Simulation summary

When Mn₂NiPt₉ (space group P3̄m1, no. 164) (under biaxial strain of +2.4% in the (0001) plane, other dimensions fixed) is calculated with DFT-PBEsol (remark: without LO-TO splitting), the highest optical phonon frequency at Γ is 202 cm-1.